F-modified Si(100) (13.5 F nm⁻² added to the bare p(2×2) buckled-dimer reconstruction), one impact of a neutral 25 eV H atom, 0° incidence, line of flight 0.72 Å from F located 1.0 Å above the top and 1.81 Å from Si located 0.2 Å under the top, surface temperature 0 K; r²SCAN molecular dynamics (remark: not checked against measurements; the slab is thin for this impact; one trajectory, not a mean); final number of broken substrate bonds 0.00
(0001) surface of β-Si₃N₄ bearing 6.0 NH₂ and 6.0 NH per nm², with 6.0 NH₂ per nm² replaced by F, one impact of a neutral 25 eV Ar atom, 0° incidence, line of flight 0.14 Å from H located 0.7 Å above the top and 0.53 Å from N located 0.2 Å under the top, surface temperature 0 K; r²SCAN molecular dynamics (remark: not checked against measurements; a longer run might end differently; one trajectory, not a mean); final number of broken substrate bonds 0.00